1. one additional F atom incorporated in an amorphous TaC matrix, results from individual cells averaged: r2SCAN on a learned potential's geometries (remark: a learned potential made the glass; too high, as those sites weren't relaxed in DFT) median ΔE_site of the other sites above the global-minimum site 3.56 eV